First-principles data

According to DFT (r2SCAN), zirconium iron hydride (Zr2FeH3) [P63/mmc, no. 194] has a crystallographic density D_x of 5.81 g/cc, an E_coh per atom of 3.54 eV atom⁻¹ and a total density of states (TDOS) at E_F of 0.414 per eV per atom.
According to optB86b-vdW, vacancy-ordered double perovskite cesium hexachlorostannate(IV) [Fm-3m, no. 225] has a crystallographic density D_x of 3.62 g/cc and a decomposition energy ΔE_d (compound minus competing phases) of -91 meV per atom.
At the r²SCAN+U level, sodium iron oxide (Na3Fe5O9) [P21, no. 4] shows a crystallographic density D_x of 3.43 g/cc and a decomposition energy ΔE_d (compound minus competing phases) of 50 meV per atom.
At the DFT (r2SCAN) level, silver indium telluride (AgInTe2) [I41/amd, no. 141] shows a crystallographic density D_x of 7.26 g/cc, a decomposition energy ΔE_d (compound minus competing phases) of 124 meV per atom, an E_coh per atom of 2.70 eV atom⁻¹ and a total density of states (TDOS) at E_F of 0.37 per eV per atom. In experiments on AgInTe2 (I-42d), the cohesive energy is 2.68 eV per atom (heat of atomization). In experiments on AgInTe2 (chalcopyrite, I-42d), the density is 6.12 g/cm³ (X-ray).